DFT results

orthorhombic YPtGeSi (space group Cmcm) by r2SCAN -> average QTAIM atomic volume of Y 15.8 Å³, average QTAIM atomic volume of Pt 25.4 Å³, average QTAIM atomic volume of Ge 22.9 Å³, average QTAIM atomic volume of Si 11.1 Å³